DFT results

With DFT-r2SCAN, we obtain for AlNi$_{2}$Si$_{3}$ (R3m) a calculated density of 4.78 g/cm3, an energy relative to the most stable decomposition products of -22 meV atom⁻¹, an E$_{coh}$ of 4.96 eV per atom and a DOS(E$_{F}$) of 0.16 per eV per atom.

With DFT-PBE, we obtain for Hf$_{2}$Ni$_{2}$O$_{13}$Ta$_{3}$ (Pm) a calculated density of 7.27 g/cm3, an energy relative to the most stable decomposition products of 103 meV atom⁻¹, an E$_{coh}$ of 6.92 eV per atom and a DOS(E$_{F}$) of 0.14 per eV per atom.

With DFT-r2SCAN, we obtain for cubic double perovskite CrO$_{6}$RuSr$_{2}$ a calculated density of 6.01 g/cm3, an energy relative to the most stable decomposition products of -56 meV atom⁻¹ and an E$_{coh}$ of 5.47 eV per atom.

Calculations on CuLi$_{2}$P (F$\bar{4}$3m) with DFT-r2SCAN yield a calculated density of 3.80 g/cm3, an energy relative to the most stable decomposition products of 78 meV atom⁻¹ and an E$_{coh}$ of 3.17 eV per atom.

Calculations on LaBC3 (Pbam) with DFT-PBE yield a calculated density of 5.44 g/cm3, an energy relative to the most stable decomposition products of 40 meV atom⁻¹, an E$_{coh}$ of 7.04 eV per atom and a DOS(E$_{F}$) of 0.28 per eV per atom.

Calculations on perovskite KNiF3 (Pm-3m) with r2SCAN+U yield a calculated density of 3.97 g/cm3 and an energy relative to the most stable decomposition products of -23 meV atom⁻¹. When it is measured, the density is 3.99 g/cm³ (perovskite).

With DFT-r2SCAN, we obtain for O$_{5}$Sc$_{2}$Tc (Cmcm) a calculated density of 4.31 g/cm3, an energy relative to the most stable decomposition products of 63 meV atom⁻¹ and an E$_{coh}$ of 6.54 eV per atom.

Calculations on Bi$_{2}$O$_{7}$Si$_{2}$ (P$\bar{1}$) with DFT-PBE yield a calculated density of 6.23 g/cm3, an energy relative to the most stable decomposition products of 35 meV atom⁻¹ and an E$_{coh}$ of 5.35 eV per atom.

With r2SCAN+rVV10, we obtain for Cl$_{7}$Eu$_{4}$F (Pmn2$_{1}$) a calculated density of 5.25 g/cm3, an energy relative to the most stable decomposition products of 32 meV atom⁻¹ and an E$_{coh}$ of 4.63 eV per atom.

Calculations on Hf2Mn4Si3 (Amm2) with DFT-r2SCAN yield a calculated density of 8.22 g/cm3, an E$_{coh}$ of 4.93 eV per atom and a DOS(E$_{F}$) of 0.428 per eV per atom.

With r2SCAN+U, we obtain for CrLiNi$_{2}$O$_{4}$ (Imma) a calculated density of 5.64 g/cm3 and an energy relative to the most stable decomposition products of 66 meV atom⁻¹.

Calculations on RbKBa2F6 (P21/m) with DFT-r2SCAN yield a calculated density of 4.39 g/cm3, an energy relative to the most stable decomposition products of 47 meV atom⁻¹ and an E$_{coh}$ of 4.72 eV per atom.